We ran DFT-r2SCAN on intermetallic LaMg$_{2}$Pt$_{4}$Al (R$\bar{3}$m, #166) and found that its states at the Fermi level is 0.40 per eV per atom.
We ran DFT-r2SCAN on SrCu3Ga (Imma) and found that its states at the Fermi level is 0.42 per eV per atom.
When intermetallic Sc$_{3}$HfNi$_{4}$ (I4/mmm, #139) is calculated with DFT-r2SCAN, the states at the Fermi level is 0.70 per eV per atom.
We ran DFT-r2SCAN on Hf$_{2}$ZnSb (hafnium zinc antimonide) (P2$_{1}$/m, #11) and found that its states at the Fermi level is 0.43 per eV per atom.
When CaRu$_{4}$Si$_{2}$ (calcium ruthenium silicide) (Cmmm, #65) is calculated with DFT-r2SCAN, the states at the Fermi level is 0.31 per eV per atom.
We ran DFT-r2SCAN on Tl3MnSc3S8 (R-3m) and found that its states at the Fermi level is 0.026 per eV per atom.
When intermetallic SrLa$_{3}$Mg$_{4}$ (Pmmm, #47) is calculated with DFT-r2SCAN, the states at the Fermi level is 0.91 per eV per atom.
We ran DFT-r2SCAN on intermetallic RhPd$_{8}$Ag$_{2}$ (C2/m, #12) and found that its states at the Fermi level is 1.00 per eV per atom.
When V$_{12}$Si$_{3}$P (Pmmm, #47) is calculated with DFT-r2SCAN, the states at the Fermi level is 1.20 per eV per atom.
When intermetallic Ca$_{2}$IrZn (Amm2, #38) is calculated with DFT-r2SCAN, the states at the Fermi level is 0.39 per eV per atom.
We ran DFT-r2SCAN on intermetallic YMg$_{2}$Al (P4/mmm, #123) and found that its states at the Fermi level is 0.49 per eV per atom.
We ran DFT-r2SCAN on YNi$_{2}$Sb (yttrium nickel antimonide) (P6$_{3}$/mmc, #194) and found that its states at the Fermi level is 0.47 per eV per atom.
We ran DFT-r2SCAN on CeNi$_{2}$P$_{2}$ (cerium nickel phosphide) (I4/mmm, #139) and found that its states at the Fermi level is 0.46 per eV per atom.
When intermetallic Mg$_{2}$In$_{2}$Ga$_{15}$ (R$\bar{3}$m, #166) is calculated with DFT-r2SCAN, the states at the Fermi level is 0.39 per eV per atom.
When SrPt2Zn3 (P6/mmm) is calculated with DFT-r2SCAN, the states at the Fermi level is 0.33 per eV per atom.
When Sr$_{2}$CaPt$_{7}$B$_{2}$ (strontium calcium platinum boride) (R$\bar{3}$m, #166) is calculated with DFT-r2SCAN, the states at the Fermi level is 0.17 per eV per atom.
When intermetallic La$_{2}$PdPt$_{3}$Ga$_{4}$ (P$\bar{4}$m2, #115) is calculated with DFT-r2SCAN, the states at the Fermi level is 0.62 per eV per atom.
We ran DFT-r2SCAN on Nb2RuSi2 (P4/mbm) and found that its states at the Fermi level is 0.18 per eV per atom.
When Sc$_{2}$Ta$_{3}$C$_{4}$ (scandium tantalum carbide) (C2/m, #12) is calculated with DFT-r2SCAN, the states at the Fermi level is 0.31 per eV per atom.
When Ti$_{2}$BiAs (titanium bismuth arsenide) (P6$_{3}$/mmc, #194) is calculated with DFT-r2SCAN, the states at the Fermi level is 0.39 per eV per atom.
We ran DFT-r2SCAN on ZnHf3N2 (P63/mmc) and found that its states at the Fermi level is 0.53 per eV per atom.
We ran DFT-r2SCAN on intermetallic Ti$_{2}$Zn$_{2}$Al$_{7}$ (C2/m, #12) and found that its states at the Fermi level is 0.32 per eV per atom.
When intermetallic Y$_{3}$Ru$_{2}$Au (P4/mmm, #123) is calculated with DFT-r2SCAN, the states at the Fermi level is 0.49 per eV per atom.
When LaSc$_{2}$NiRh$_{2}$Sn$_{3}$ (Amm2, #38) is calculated with DFT-r2SCAN, the states at the Fermi level is 0.45 per eV per atom.
We ran DFT-r2SCAN on intermetallic Ir$_{2}$PdZn$_{8}$ (Immm, #71) and found that its states at the Fermi level is 0.28 per eV per atom.
When intermetallic V$_{2}$MoRh (Cmcm, #63) is calculated with DFT-r2SCAN, the states at the Fermi level is 0.82 per eV per atom.
When intermetallic ScPd$_{2}$Ga$_{2}$Sn (P$\bar{3}$m1, #164) is calculated with DFT-r2SCAN, the states at the Fermi level is 0.45 per eV per atom.
We ran DFT-r2SCAN on intermetallic Hf$_{2}$ZnAl$_{3}$ (R$\bar{3}$m, #166) and found that its states at the Fermi level is 0.33 per eV per atom.
When intermetallic TaAg$_{2}$Au$_{8}$ (Immm, #71) is calculated with DFT-r2SCAN, the states at the Fermi level is 0.39 per eV per atom.
When AcRhRuO$_{6}$ (actinium rhodium ruthenium oxide) (P312, #149) is calculated with DFT-r2SCAN, the states at the Fermi level is 0.15 per eV per atom.
When CrAs$_{4}$ (chromium arsenide) (C2/c, #15) is calculated with DFT-r2SCAN, the states at the Fermi level is 0.37 per eV per atom.
When Cu$_{2}$IrS$_{4}$ (copper iridium sulfide) (Imma, #74) is calculated with DFT-r2SCAN, the states at the Fermi level is 0.67 per eV per atom.